Computed values

We ran RPBE on the C–vacancy complex (C(i)–v(Zr)) in orthorhombic AlZr (Cmcm) (remark: not checked against measurements; only metastable, as the same atoms are lower as a pair) and found that its formation energy relative to the most stable C site in the extreme Zr-rich limit, where a native defect has zero formation energy is 3.74 eV, its formation energy relative to the most stable C site in the extreme Al-rich limit, where a native defect has zero formation energy is 2.56 eV and its formation energy relative to the most stable C site, at the midpoint of the chemical potential range is 3.15 eV.